First-principles data

compound, space group, functional, static permittivity
Sn(PF6)F, "P1, #1", r²SCAN and r²SCAN+rVV10, 14.3